DFT results

When AlBr2I (space group C2/m) is calculated with vdW-DF (remark: doubtful), the reciprocal of the direction-averaged inverse hole effective mass is 2.266 m₀.